Simulation summary

Formula, Space group, Case, Functional, Mean outward shift of the defect site's first shell of neighbours [Å], Largest shift of a host atom [Å]
WSTe, P-6m2, "neutral sulfur on the tungsten site (next to 6 S), 24-atom cell", r2SCAN+D3(BJ), 0.077, 0.094